According to PBE, tungsten monocarbide (WC) in P6₃mc (+3.6% isotropic strain within the (0001) plane) has a DOS near EF (about ±0.2 eV) of 0.460 states/eV per atom, a total energy per atom referenced to zero strain of 53.16 meV per atom and a mean in-plane stress (negative in compression) of 18.29 GPa.

At the r2SCAN level, Ti₂Zr₂CN₃ in R3̄m (+1.5% isotropic strain within the (0001) plane) shows a DOS near EF (about ±0.2 eV) of 0.339 states/eV per atom, a total energy per atom referenced to zero strain of 7.075 meV per atom and a mean in-plane stress (negative in compression) of 7.088 GPa.